{"formula": "tetragonal Sr5AgZn4 (110)", "sg": "P4/mmm, no. 123", "case": "8.1 Å thick film", "xc": "DFT-PBEsol", "vacuum work function [eV]": 2.77}
{"formula": "tetragonal Y2Sc2Ge2N (100)", "sg": "I4/mmm, no. 139", "case": "4.3 Å thick film", "xc": "DFT (LDA)", "remark": "doubtful: it includes the strain energy of another functional's geometry", "surface energy [J/m²]": 1.56}